1. AuKSe$_2$ (#127), ε$_{biax}$ = -3% in the (100) plane, all other strains zero: hybrid DFT (HSE06) computed min. direct gap 2.014 eV, ΔE vs. the undeformed cell 12.24 meV per atom, mean in-plane stress σ$_∥$ (positive = tensile) -2.424 GPa